With rev-vdW-DF2, we obtain for Ba2AgCuAs2 (space group P-6m2) a ΔHf of -0.78 eV atom⁻¹.

Calculations on Cs₃TaS₂Po₂ (space group Fmm2) with r²SCAN (remark: doubtful) yield a directionally averaged hole effective mass (harmonic mean) of 1.147 mₑ.